First-principles data

With r2SCAN shifted to the HSE06 gap, we obtain for LiSrAlF6 (space group P-31c) an ordinary refractive index at 589 nm of 1.39 and a n_c(589 nm) of 1.40. When LiSrAlF6 (P-31c) is measured, the refractive index is 1.405 (single crystal, in the basal plane, lightly Cr-doped) and the refractive index is 1.407 (single crystal, along c, lightly Cr-doped).
Calculations on Na2BaPtH8 (space group P-3m1) with r2SCAN shifted to the HSE06 gap yield an ordinary refractive index at 589 nm of 1.93 and a n_c(589 nm) of 1.92.
With r2SCAN+rVV10 shifted to the HSE06 gap, we obtain for CeHIBr (space group P-3m1, No. 164) an ordinary refractive index at 589 nm of 2.03 and a n_c(589 nm) of 1.99.
With r2SCAN+rVV10 shifted to the HSE06 gap, we obtain for C15H10F2O (space group P-1, No. 2) a 589 nm refractive index along an indicatrix axis inclined at 20° to b of 1.53, a refractive index n at 32° from [100] (λ = 589 nm) of 1.99 and a refractive index (589 nm, 24° from c) of 2.37.
With r2SCAN+rVV10 shifted to the HSE06 gap, we obtain for C12H16N2O4 (space group P-1, No. 2) a refractive index n at 40° from [100] (λ = 589 nm) of 1.53, a 589 nm refractive index along an indicatrix axis inclined at 37° to b of 2.07 and a refractive index (589 nm, 17° from c) of 2.09.
With r2SCAN shifted to the HSE06 gap, we obtain for the sodium bismuth cadmium oxide Na3BiCd2O6 (space group C2/m, No. 12) a refractive index at 589 nm nearly normal to the ab plane of 2.00, an index of refraction along b at a wavelength of 589 nm of 2.07 and a refractive index n at 3° from [100] (λ = 589 nm) of 2.07.
Calculations on Li5TiCl8 (space group Cmmm) with r2SCAN+U shifted to the HSE06 gap yield a refractive index along the a axis at 589 nm of 1.78, an index of refraction along b at a wavelength of 589 nm of 1.76 and a n_c(589 nm) of 1.80.
Calculations on the lanthanum magnesium tantalum oxide La3Mg2TaO9 (space group P21/c, No. 14) with r2SCAN shifted to the HSE06 gap yield a refractive index n at 17° from [100] (λ = 589 nm) of 2.06, an index of refraction along b at a wavelength of 589 nm of 2.07 and a refractive index (589 nm, 42° from c) of 2.08.
Calculations on La2Zr2O5Te2 (space group I4/mmm, No. 139) with r2SCAN+rVV10 shifted to the HSE06 gap yield an ordinary refractive index at 589 nm of 2.75 and a n_c(589 nm) of 2.65.
Calculations on TlOsH2Br8 (space group C2/m) with r2SCAN+rVV10 shifted to the HSE06 gap yield a refractive index n at 32° from [100] (λ = 589 nm) of 1.50, a refractive index (589 nm, 41° from c) of 1.50 and an index of refraction along b at a wavelength of 589 nm of 2.43.
With r2SCAN shifted to the HSE06 gap, we obtain for the sodium cerium yttrium sulfide Na3Ce2YS6 (space group C2/m, No. 12) an index of refraction at 589 nm for light polarized perpendicular to the ab-plane of 2.04, a refractive index along the a axis at 589 nm of 2.17 and an index of refraction along b at a wavelength of 589 nm of 2.17.
Calculations on K2HfBr2Cl4 (space group C2/m, No. 12) with r2SCAN+rVV10 shifted to the HSE06 gap yield an index of refraction along b at a wavelength of 589 nm of 1.81, a refractive index (589 nm, 10° from c) of 1.81 and a refractive index n at 45° from [100] (λ = 589 nm) of 1.86.
Calculations on RbEuPO4 (space group Pnma, No. 62) with r2SCAN shifted to the HSE06 gap yield a refractive index along the a axis at 589 nm of 1.72, an index of refraction along b at a wavelength of 589 nm of 1.71 and a n_c(589 nm) of 1.71.
Calculations on Cd(NH3)2Br2 (space group C2/m) with r2SCAN+rVV10 shifted to the HSE06 gap yield a refractive index n at 12° from [100] (λ = 589 nm) of 1.75, an index of refraction along b at a wavelength of 589 nm of 1.81 and a refractive index (589 nm, 12° from c) of 1.83.
With r2SCAN+U shifted to the HSE06 gap, we obtain for Li4Co3OF11 (space group P1, No. 1) a refractive index (589 nm, 16° from c) of 1.64, a 589 nm refractive index along an indicatrix axis inclined at 26° to b of 1.78 and a refractive index n at 45° from [100] (λ = 589 nm) of 1.79.
With r2SCAN+rVV10 shifted to the HSE06 gap, we obtain for the barium aluminum arsenide Ba3Al2As4 (space group Pnma, No. 62) a refractive index along the a axis at 589 nm of 3.41, an index of refraction along b at a wavelength of 589 nm of 3.49 and a n_c(589 nm) of 3.40.
With r2SCAN shifted to the HSE06 gap, we obtain for YTeF (space group P4/nmm, No. 129) an ordinary refractive index at 589 nm of 3.09 and a n_c(589 nm) of 2.43.
Calculations on Ge3O4 (space group Pbam, No. 55) with r2SCAN shifted to the HSE06 gap yield a refractive index along the a axis at 589 nm of 2.25, an index of refraction along b at a wavelength of 589 nm of 2.16 and a n_c(589 nm) of 2.63.
With r2SCAN+rVV10 shifted to the HSE06 gap, we obtain for the lead tin sulfide PbSn3S4 (space group Pm, No. 6) a refractive index at 589 nm nearly normal to the ab plane of 4.37, a refractive index n at 9° from [100] (λ = 589 nm) of 4.68 and an index of refraction along b at a wavelength of 589 nm of 5.25.
Calculations on CeThN2Te (space group I4mm, No. 107) with r2SCAN shifted to the HSE06 gap + spin-orbit coupling yield an ordinary refractive index at 589 nm of 3.72 and a n_c(589 nm) of 3.66.
Calculations on the barium hafnium nitride BaHf4N6 (space group Cmcm, No. 63) with r2SCAN shifted to the HSE06 gap yield a refractive index along the a axis at 589 nm of 3.20, an index of refraction along b at a wavelength of 589 nm of 3.09 and a n_c(589 nm) of 2.94.
Calculations on jadeite (NaAlSi2O6) (space group C2/c) with r2SCAN shifted to the HSE06 gap yield a refractive index (589 nm, 31° from c) of 1.63, an index of refraction along b at a wavelength of 589 nm of 1.63 and a refractive index n at 48° from [100] (λ = 589 nm) of 1.64. Experiment gives NaAlSi2O6 (C2/c) a refractive index of 1.66 (jadeite, polycrystal, at 589 nm).
With r2SCAN+U shifted to the HSE06 gap, we obtain for Zn2MnF6 (space group R3) an ordinary refractive index at 589 nm of 1.50 and a n_c(589 nm) of 1.49.
Calculations on ZnC4O4·2H2O (space group C2/c, No. 15) with r2SCAN shifted to the HSE06 gap yield an index of refraction along b at a wavelength of 589 nm of 1.57, a refractive index n at 16° from [100] (λ = 589 nm) of 1.62 and a refractive index (589 nm, 50° from c) of 1.94.
With r2SCAN+rVV10 shifted to the HSE06 gap, we obtain for RbSb2Cl7 (space group P-1, No. 2) a refractive index n at 38° from [100] (λ = 589 nm) of 1.98, a 589 nm refractive index along an indicatrix axis inclined at 49° to b of 2.03 and a refractive index (589 nm, 38° from c) of 2.06.
Calculations on the cesium beryllium selenide Cs2BeSe2 (space group Cmmm, No. 65) with r2SCAN+rVV10 shifted to the HSE06 gap yield a refractive index along the a axis at 589 nm of 2.18, an index of refraction along b at a wavelength of 589 nm of 1.95 and a n_c(589 nm) of 1.94.
Calculations on the bismuth indium telluride Bi3InTe6 (space group Cmc21, No. 36) with r2SCAN+rVV10 shifted to the HSE06 gap yield a refractive index along the a axis at 589 nm of 4.96, an index of refraction along b at a wavelength of 589 nm of 5.19 and a n_c(589 nm) of 5.41.
Calculations on RbK(BH4)2 (space group R-3m) with r2SCAN shifted to the HSE06 gap yield an ordinary refractive index at 589 nm of 1.53 and a n_c(589 nm) of 1.52.
Calculations on the cesium thallium neptunium oxide Cs2Tl3NpO6 (space group C2/m, No. 12) with r2SCAN shifted to the HSE06 gap yield a refractive index n at 9° from [100] (λ = 589 nm) of 2.14, an index of refraction along b at a wavelength of 589 nm of 2.16 and a refractive index at 589 nm nearly normal to the ab plane of 2.24.
Calculations on CaBi3O4Br3 (space group I4mm) with r2SCAN+rVV10 shifted to the HSE06 gap yield an ordinary refractive index at 589 nm of 2.53 and a n_c(589 nm) of 2.41.
With r2SCAN shifted to the HSE06 gap + spin-orbit coupling, we obtain for Bi2CuSbS5 (space group Cmc21, No. 36) a refractive index along the a axis at 589 nm of 4.54, an index of refraction along b at a wavelength of 589 nm of 4.24 and a n_c(589 nm) of 4.04.
With r2SCAN+rVV10 shifted to the HSE06 gap, we obtain for tetragonal CsPb2Cl5 an ordinary refractive index at 589 nm of 2.09 and a n_c(589 nm) of 2.01.